First-principles data

crystal & space group & case & functional & result & experimental value \\
\hline
VW8Mo4 & R-3m, #166 & (10-11) facet, 7.6 Å thick film & DFT (PBEsol) & vacuum work function 4.32 eV & - \\
Cu2ZnSiSe4 & Pmn21 & Ge substituting for Se (site 3 of 3), 1 in 16 & r2SCAN+D3(BJ) & computed maximum bandgap in the neighbourhood of the Fermi energy 0.727 eV; computed energy of the lowest unoccupied state relative to the highest occupied state 0.082 eV & undoped Cu2ZnSiSe4 (wurtz-stannite, Pmn21): band gap = 2.15 eV (indirect, E perpendicular to c, extrapolated to 0 K) \\
Pb7S2Se2Te3 & P-1, #2 & - & hybrid DFT (HSE06) & computed maximum bandgap in the neighbourhood of the Fermi energy 0.867 eV; computed energy of the lowest unoccupied state relative to the highest occupied state 0.867 eV & - \\
Cs2Rb2OBr2 & I4/mmm, #139 & Cl-for-O substitution, site fraction 1/5 & SevenNet-0 (machine-learned potential) & substitutional energy -1.69 eV & - \\
YInI6 & C2, #5 & two-dimensional (2D) nanosheet, 1L & HISS & IP 7.52 eV & - \\
Ge5Si7 & P2, #3 & neutral Li interstitial defect, 48-atom simulation cell, Ge-rich chemical potentials & DFT (r2SCAN) & energy of formation 0.30 eV & - \\
orthorhombic CaVO3 & Pnma & Na substituting for Ca, 1 in 8 & DFT (r2SCAN) & electronic DOS in a window of about ±0.4 eV centered on the Fermi energy 0.352 states/eV per atom & - \\
Cr & Im-3m & Sb substituting for Cr, 1 in 32 & HISS & electronic DOS in a window of about ±0.4 eV centered on the Fermi energy 0.346 states/eV per atom & - \\